DFT-r2SCAN gives interfacial S in the Cu(111)/N-TiN(111) coincidence interface (N-terminated TiN) (substituting at the most open Cu lattice site, areal density one solute per 0.66 nm², 4:3 cell matching, rotation angle 30°, TiN in-plane strains of -2.4% and -2.4%) (remark: not checked against measurements; an idealized interface, with no sites tried inside the TiN) an impurity segregation energy with respect to the substitutional position in bulk Cu (negative = attractive) of 0.29 eV.

DFT-r2SCAN gives Te-doped Σ9 (221)[1-10] symmetric tilt grain boundary of fcc Cu (substitutional at a Cu site 2.2 Å from the GB plane, one solute per 0.77 nm²) (remark: this method missed its lab check) an impurity segregation energy with respect to the substitutional position in bulk Cu (negative = attractive) of -0.37 eV.